## orthorhombic Au2RhBa5O [Cmc2_1, no. 36]
r2SCAN results
average Bader volume per Ba atom: 31.8 Å^3
average Bader volume per Rh atom: 38.5 Å^3
average Bader volume per Au atom: 45.5 Å^3
average Bader volume per O atom: 18.5 Å^3

## cubic AlZnAgCa [F-43m, no. 216]
r2SCAN results
λ at the reflectance dip: 390 nm
reflectance at the dip: 57 %